Computed values

Within r²SCAN, Hf₂InN (P6₃/mmc) (elements: metals) is found to have a lowest energy change on exchanging the positions of two dissimilar atoms of 3.48 eV.